DFT results

r²SCAN+rVV10 run on hexagonal tungsten disilicide, As substituting for W, substitution level 1/9 finished: calculated E_LUMO − E_HOMO = 0.000 eV
GGA-PBEsol run on As2 Fe4 Sc1 (P4_2/mnm), (100) surface plane, d_slab = 6.9 Å finished: workfunction = 4.59 eV
r²SCAN+rVV10 run on InGa3Se4, neutral Se vacancy (site 2 of 4) in a sheet, 32-atom cell (remark: doubtful) finished: ionisation energy = 5.77 eV
HSE run on H6 Ir1 Na1 Ra1 (F-43m), (110) surface plane, d_slab = 5.6 Å finished: surface energy σ = 0.33 J/m2
r²SCAN+rVV10 run on antifluorite dimagnesium carbide, Se substituting for C, substitution level 1/16 finished: ΔE_sub = -0.05 eV
DFT-LDA run on O4 Ti1 W1 (Pmc2_1), (110) surface plane, d_slab = 7.2 Å finished: ionisation energy = 4.95 eV
r²SCAN+rVV10 run on F6 Fe1 Nb1 (Fm-3m), neutral vacant F site, 32-atom supercell finished: DOS near EF (about ±0.4 eV) = 0.262 states/eV per atom, spin polarization near the Fermi level = -99.94 %, net μ_spin per cell = 11 μB, maximum site-projected spin moment = 3.684 μB
AM05 run on Cd7 Mg1 S1 Se7 (P3m1), Ga substituting for Cd (site 6 of 7), substitution level 1/21 (remark: doubtful: it includes the strain energy of another functional's geometry) finished: ΔE_sub = 0.78 eV